{"compound": "TiRb2F5 (100)", "space_group": "#71", "system": "10.0 Å film", "method": "DFT-HSE06", "remark": "doubtful: it includes the strain energy of another functional's geometry", "γ_surf [J m⁻²]": 0.4}
{"compound": "IrBaO2", "space_group": "#63", "method": "DFT-r2SCAN", "E_f [eV atom⁻¹]": -1.8}
{"compound": "AlAu6Ag2", "space_group": "#71", "method": "r²SCAN+SOC", "E_f [eV atom⁻¹]": -0.1}
{"compound": "TaTiScO6", "space_group": "#102", "method": "GAM", "remark": "doubtful: it includes the strain energy of another functional's geometry", "E_f [eV atom⁻¹]": -2.7}
{"compound": "Pd2Ni", "space_group": "I4/mmm", "method": "MEAM (force field)", "mean atomic volume [A^3/atom]": 14}
{"compound": "SrHfO3", "space_group": "Ima2", "method": "DFT-HSE06", "mean atomic volume [A^3/atom]": 15}
{"compound": "Mg2EuH6", "space_group": "#123", "system": "Co_Mg center, 1 in 8", "method": "r²SCAN+SOC", "total spin moment per cell [Bohr magnetons]": 28.91, "highest spin moment of any atom [Bohr magnetons]": 6.470, "maximum magnitude of the site-projected orbital moment [Bohr magnetons]": 0.265}
{"compound": "CdPbNa2Cl6", "space_group": "#146", "system": "neutral Pb_Na center (site 2 of 2), 30-atom cell, from the pure elements", "method": "DFT-PBEsol", "formation enthalpy [eV]": 3.3}
{"compound": "A15 Nb3Te", "system": "Mg_Nb center, 1 in 24", "method": "r²SCAN+SOC", "substitution energy [eV]": 1.6}
{"compound": "Cu2AlBS4", "space_group": "I-4", "system": "(100) surface, 5.1 Å film", "method": "DFT-r2SCAN", "remark": "doubtful: the cells may differ in a second way, such as a distortion that only some of them made, so their differences needn't come from the stated change", "EA [eV]": 4.1}
{"compound": "AuNb2C (11-20)", "space_group": "#160", "system": "9.4 Å film", "method": "optPBE-vdW", "workfunction [eV]": 3.7}
{"compound": "InAlScYN4", "space_group": "#8", "method": "DFT (LDA)", "direction-averaged hole mass mh (harmonic mean) [m_0]": 0.464, "ΔE_mix vs. C2/m YSc2InN4 and C2/m YAl2InN4 [meV atom⁻¹]": 33.58}
{"compound": "1T-vanadium(IV) sulfide", "space_group": "#164", "system": "F_S center, 5.56% F", "method": "DFT (LDA)", "remark": "doubtful: the cells may differ in a second way, such as a distortion that only some of them made, so their differences needn't come from the stated change", "DOS near EF (about ±0.4 eV) [states/eV per atom]": 0.593, "spin polarization near EF [%]": -1.64, "total spin moment per cell [Bohr magnetons]": 6.6, "highest spin moment of any atom [Bohr magnetons]": 0.925}
{"compound": "Au4Mg4Ba3", "space_group": "#71", "method": "DFT-PBEsol", "E_f [eV atom⁻¹]": -0.6}
{"compound": "PdMnO4", "space_group": "#12", "system": "free-standing 2D crystal, 2 layers", "method": "r²SCAN+rVV10", "remark": "not the ground state", "mean distance to the closest neighbouring atom [angstrom]": 1.921, "height difference Δz between the highest and lowest atoms [angstrom]": 6.321, "avg. interlayer spacing [angstrom]": 4.360}
{"compound": "Ga3Al5As8", "space_group": "Pm", "system": "Si substituting for Al (site 2 of 5), 1 in 10", "method": "DFT-PBEsol", "substitution energy [eV]": 1.6}
{"compound": "Al2ScYN4 (11-20)", "space_group": "#160", "system": "6.2 Å film", "method": "r²SCAN+SOC", "EA [eV]": 2.1}
{"compound": "ReO3-type scandium trifluoride", "method": "DFT-HSE06", "remark": "doubtful", "me* [m_0]": 1.55}
{"compound": "Cu2AgPt", "space_group": "#123", "system": "Pd_Ag center, 1 in 8", "method": "r²SCAN+rVV10", "substitution energy [eV]": -0.4}
{"compound": "SnCuPt4", "space_group": "#12", "method": "DFT-r2SCAN", "mean atomic volume [A^3/atom]": 16}
{"compound": "Sc3RuAl2", "space_group": "P4/mmm", "system": "Ni substituting for Ru, 1 in 4", "method": "HSE12", "DOS near EF (about ±0.4 eV) [states/eV per atom]": 0.280}
{"compound": "CaSrGe", "space_group": "#129", "system": "In_Ca center, 1 in 8", "method": "DFT-PBEsol", "computed E_LUMO − E_HOMO [eV]": 0.000}
{"compound": "Pb4Se3Te", "space_group": "P4/mmm", "system": "(110) surface, 15.5 Å film", "method": "DFT-HSE06", "computed min. direct gap [eV]": 1.006}
{"compound": "Hg2Cd3S2Te3 (010)", "space_group": "#8", "system": "8.8 Å film", "method": "PET-OMat-S (machine-learned potential)", "γ_surf [J m⁻²]": 0.1}
{"compound": "ordered Sc0.25Al0.75N", "space_group": "#156", "system": "Si_Al center (site 4 of 6), 1 in 18", "method": "DFT-PBEsol", "substitution energy [eV]": 1.6}
{"compound": "Al2InNiRh2Hf3", "space_group": "#8", "system": "neutral Al_Rh center, 27-atom cell, from the pure elements", "method": "DFT-r2SCAN", "formation enthalpy [eV]": 1.6}
{"compound": "Ti3GeN", "space_group": "Cmcm", "system": "neutral Ti vacancy (14-fold site), 30-atom cell, from the pure elements", "method": "DFT-HSE06", "remark": "doubtful: it includes the strain energy of another functional's geometry", "formation enthalpy [eV]": 3.3}
{"compound": "scheelite hafnium germanate", "system": "Pd_Hf center, 1 in 8", "method": "PBEsol+DMFT", "maximum PM-phase persistent d-shell moment [Bohr magnetons]": 0.000, "maximum short-time (τ = 0) d-shell moment [Bohr magnetons]": 1.111}
{"compound": "Y8As3Te4S", "space_group": "#166", "system": "neutral S_Te center (site 1 of 2), 32-atom cell, from the pure elements", "method": "DFT-PBEsol", "formation enthalpy [eV]": -0.7}
{"compound": "Cu2Ni3Co (110)", "space_group": "#99", "system": "3.5 Å film", "method": "r²SCAN+rVV10", "workfunction [eV]": 4.9}
{"compound": "orthorhombic CuGeO3", "space_group": "Pmma", "method": "rev-vdW-DF2", "net spin moment [μ_B/atom]": 0.2}
{"compound": "Cu2Ni2Ru (0001)", "space_group": "#166", "system": "10.2 Å film", "method": "DFT-PBEsol", "γ_surf [J m⁻²]": 1.6}